* OsLi3O4 in C2/m, (010)-oriented surface, 5.8 Å thick film: N12 (remark: not the ground state) magnetic moment 0.25 Bohr magnetons per atom
* GdCu2In, (110) film, about 9 Å thick, with Ti for the outermost Gd: HSE06 hybrid DFT E_vac − E_F 4.12 eV
* Ga3Ta5, (100) surface slab, ca. 10 Å thick: HSE06 hybrid DFT computed energy band gap 0.00 eV
* HfCa5SrO8 in Immm: r2SCAN meta-GGA polycrystalline transverse sound velocity 4.021 km s⁻¹, Debye temperature from elastic constants 537.5 K
* AgTbTe2 in P-421m: DFT (PBEsol) (remark: not the ground state) magnetic moment 1.50 Bohr magnetons per atom
* Sn2ZnCa4 in R-3m, V_Ca^{0} (5-fold site), 28-site supercell, all Δμ = 0 relative to the elemental phases: HSE06 hybrid DFT (remark: doubtful: it includes the strain energy of another functional's geometry) ΔE_f 1.50 eV
* AgCs3F4 in Immm: HSE06 hybrid DFT unit-cell edge length a 4.118 angstrom, lattice parameter b 6.989 angstrom, unit-cell edge length c 14.00 angstrom, density 4.802 g cm⁻³, average distance from each atom to its closest neighbor 2.607 angstrom, shortest interatomic contact 2.347 angstrom
* ScNbFeSiGe in Cm: DFT (PBEsol) heat of formation -0.66 eV per atom
* BiGaIn6 in P4/mmm, Sn_In (next to 4 Ga and 8 In), on 1 of 24 sublattice sites: PET-MAD-S 1.6 (machine-learned potential) (remark: doubtful: it relaxed to a cell whose proportions differ from the given one's by over 8%) ΔE_sub 0.22 eV
* MnV2Zr in Immm: MACE-MPA-0 (machine-learned potential) mean atomic volume 14.7 A^3/atom
* InP in P42/mnm, (001) surface, 14.6 Å film: r²SCAN+D3(BJ) computed minimum direct energy gap 1.121 eV [experiment: bulk InP (F-43m): band gap = 1.34 eV (298 K)]
* Ba8RhAu4 in R-3m, neutral Ba vacancy (3-fold site), 26-atom cell: HSE06 hybrid DFT average DOS within approximately ±0.4 eV of the Fermi level 0.604 states/eV per atom
* Sn4Rh6La in P-6m2, In_Sn (9-fold site), on 1 of 12 sublattice sites: r2SCAN meta-GGA average DOS within approximately ±0.4 eV of the Fermi level 0.479 states/eV per atom
* Al3Sc2SiGe in Cm: r2SCAN meta-GGA mean atomic volume 17.3 A^3/atom
* W3MoSe7Te in Pm, Cl substituting for Se (site 5 of 7), 1 in 28: r²SCAN+D3(BJ) ΔE_sub 1.10 eV
* CuCo4Ti3 in R-3m, Pt_Co (next to 6 Co, 3 Cu and 5 Ti), on 1 of 16 sublattice sites: r2SCAN meta-GGA (remark: doubtful: the cells may be in different spin or electronic states, so their differences needn't come from the stated change) ΔE_sub -2.80 eV
* CsO4Br in I41/amd, (001) surface, 18.5 Å film: HSE12s IP 8.96 eV
* Al6Ag in R-3m, (11-20)-oriented surface, 4.3 Å thick film: r2SCAN meta-GGA specific surface energy 1.05 J/m2
* manganese ditelluride (MnTe2) in Pa-3, (001)-oriented surface, 12.6 Å thick film: DFT (PBEsol) specific surface energy 0.62 J/m2
* MnFe2Ni in P-6m2: PET-OMat-S (machine-learned potential) bulk modulus B 139 GPa
* CoSrSi in P4/nmm, V_Co^{0}, 24-site supercell, all Δμ = 0 relative to the elemental phases: DFT-LDA (remark: doubtful: it includes the strain energy of another functional's geometry) ΔE_f 1.61 eV
* RhMg2Sr in Cmcm, (001)-oriented surface, 4.0 Å thick film: r²SCAN+SOC average DOS within approximately ±0.2 eV of the Fermi level 0.459 states/eV per atom
* MnY6As2 in P-62m: HSE06 hybrid DFT average DOS within approximately ±0.2 eV of the Fermi level 0.260 states/eV per atom, spin polarisation near the Fermi level 26.10 %, maximum spin magnetic moment on a single atom 4.150 μB
* InNbHfC in P-3m1, (11-20)-oriented surface, 4.8 Å thick film: r2SCAN meta-GGA average distance from each atom to its closest neighbor 2.341 angstrom, distance between the top and bottom atomic planes of the slab 3.222 angstrom, shortest interatomic contact 2.088 angstrom
* Sn3Se2S4, isolated sheet: PBEsol+D3(BJ) IP 6.38 eV
* Ba6MoW3O18 in R3: DFT (PBEsol) heat of formation -2.72 eV per atom
* TaHfN in P4/nmm: r2SCAN meta-GGA mean atomic volume 14.1 A^3/atom
* MgIrRhAl in F-43m: TASK computed energy band gap 0.00 eV
* beta-CdUO4, V_U^{0}, 24-site supercell, all Δμ = 0 relative to the elemental phases: DFT (PBEsol) ΔE_f 20.13 eV
* HgCd2S3 in Imm2: r2SCAN meta-GGA median photon energy of the optical transitions 5.405 eV
* TlScK2Br6 in R3, V_Br^{0} (site 2 of 2), simulation box of 30 atoms: r2SCAN meta-GGA total magnetization of the cell 1 μB, maximum spin magnetic moment on a single atom 0.446 μB
* Pd2Nb in I4/mmm, (110)-oriented surface, 9.4 Å thick film: SCAN+rVV10 E_vac − E_F 4.83 eV